Computed values

At the PET-OMAD-S (machine-learned potential) level, monoclinic GeSiN$_{2}$O (space group P2$_{1}$) shows a volume of 12.9 Å³ per atom.

At the DFT-PBEsol level, a rhombohedral InCuPI(11-20) slab (space group R3m) (14.5-Å-thick slab) shows a calculated band gap of 0.86 eV.

At the r2SCAN+rVV10 level, a sheet of PbSnO2 (space group P21/m) (1 layer) shows a calculated smallest direct gap of 3.056 eV.

According to DFT-PBE, a NaCl-type InTe(1 1 0) slab (15.6-Å-thick slab) has a work function of 4.30 eV.

At the DFT-PBE level, the B$_{Si}$ defect (site 4 of 8) in orthorhombic ordered Ge$_{0.0625}$Si$_{0.9375}$ (space group Amm2) (site fraction 1/30) (remark: doubtful: it includes the strain energy of another functional's geometry) shows a substitution energy of 0.84 eV.

At the DFT-PBEsol level, TiPdSi2 (space group P21/m) shows a lattice constant a of 4.879 Å, a lattice constant b of 3.518 Å, a lattice constant c of 6.881 Å, a density of 5.929 g/cm³, a mean distance to the nearest neighbour of 2.423 Å and a β of the conventional cell of 93.49 °.

At the DFT-PBEsol level, the (100) surface of Hf2TiN3 (space group C2/m) (19.9 Å film) (remark: doubtful) shows a density of states within about 0.2 eV of the Fermi level of 0.353 states/eV per atom.

At the PBEsol+D3(BJ) level, the V$_{Zn}^{×}$ defect (site 1 of 4) in trigonal ordered ZnS$_{0.75}$Se$_{0.25}$ (space group P3m1) (32-atom simulation cell, with respect to the elemental phases) (remark: doubtful: it includes the strain energy of another functional's geometry) shows a defect formation energy of 3.65 eV.